DFT results

crystal; space group; system; functional; remark; ΔH_f [eV atom⁻¹]
K2PdS2; Cmc21; -; HSE06; doubtful: it includes the strain energy of another functional's geometry; -1.02
C18H4F4N4S4; P-1; -; r2SCAN+D4; -; -0.17
Ti₃InO; Cmcm, No. 63; -; r²SCAN; -; -1.29
PdPt₄Ni₃; I4/mmm, No. 139; -; r²SCAN; -; -0.12
ordered SnS₀.₄Se₀.₄Te₀.₂; R3m, No. 160; -; WC; doubtful: it includes the strain energy of another functional's geometry; -0.49
PbHg₂SeTe₂; I4/mmm, No. 139; -; LDA; -; -0.21
Rb4KNaSb2; P-6m2; -; PET-OMAD-S (machine-learned potential); -; -0.39
ZrMoNi₂Si₄; P4mm, No. 99; -; PBEsol; -; -0.62
SrGa₄Ge₃; P4/mmm, No. 123; -; SCAN+rVV10; doubtful: it includes the strain energy of another functional's geometry; -0.12
WReS2Se2; P3m1; -; RPA@r2SCAN; -; -0.52
Y₄Sc₃GaO₁₂; P-1, No. 2; -; PBEsol; -; -3.46
Ca₃W₂O₇; I4/mmm, No. 139; -; PBEsol; -; -2.47
Ba₄Au₂BiP; Pmmm, No. 47; -; PBEsol; -; -0.87
Tl₈Al; I4/mmm, No. 139; -; PBEsol; -; 0.08
Ca₂Rh; Fm-3m, No. 225; -; RPA@r2SCAN; -; -0.14
YCuP₂Te₆; P-31c, No. 163; -; rev-vdW-DF2; -; -0.22
Zn2CoSn; P63/mmc; -; PBEsol; -; -0.03
Zr6C; P-31m; -; HSE06; -; -0.28
Ca₂Mg₃Cu₂; C2/m, No. 12; -; r2SCAN-L; doubtful: it includes the strain energy of another functional's geometry; -0.13
ordered Sr₀.₅Ca₀.₅ZrO₃; P4/mmm, No. 123; -; PBEsol; -; -3.29
Na₅InF₈; R-3m, No. 166; input structure in space group C2/m; PBEsol+D3(BJ); -; -2.77
Pb₂Zn₅S₄Se₃; R3m, No. 160; -; PET-MAD-S 1.6 (machine-learned potential); -; -0.77
LaOs2Hg2C; P4/mmm; -; r2SCAN+SOC; -; 0.04
Fe4Co3Pt2; Imm2; -; PET-OMat-S (machine-learned potential); -; -0.06
Hf₂Te₃OCl₄; Cm, No. 8; -; rev-vdW-DF2; -; -1.55
Mg₂Be₃Se₄Te; Imm2, No. 44; -; PBEsol; -; -0.80
FeAu₅Ag₂; I4/mmm, No. 139; -; mBEEF; doubtful: it includes the strain energy of another functional's geometry; -0.02
HfTiCSi; Pm, No. 6; -; PBEsol; -; -0.78
Y6Co4AgAu; I4/mmm; -; MACE-MPA-0 (machine-learned potential); -; -0.29
Ba4N2HCl; R-3m; -; PET-OMAD-S (machine-learned potential); -; -0.98
Mg3Sn3Se2Te4; C2/m; -; PBEsol; -; -0.61
PdAuAg2In6; P2; -; MACE-MPA-0 (machine-learned potential); -; -0.09